DFT results

Q: What does r2SCAN meta-GGA give for B2Co2Th (I4/mmm)?
A: The mass density is 9.80 g/cc, the cohesive energy is 6.03 eV/atom and the DOS at EF is 0.333 per eV per atom.

Task: estimate the r2SCAN meta-GGA result for MgRu2Si (Fm-3m).
Answer: mass density 8.04 g/cc, ΔE vs. competing phases 65 meV atom⁻¹, cohesive energy 5.10 eV/atom and DOS at EF 0.79 per eV per atom

Q: What does an independent-particle absorption spectrum (r²SCAN+rVV10, shifted to HSE06's gap) give for Cl4I2Na2Te (Pnnm)?
A: The double refraction for 589 nm light is 3.587, the 589 nm refractive index is 4.54 and the calculated energy of the absorption threshold above the fundamental gap is 0.00 eV.

Task: estimate the HSE06 hybrid DFT result for PbS4Sr3 (Pmmm).
Answer: cell volume per atom 27 A^3/atom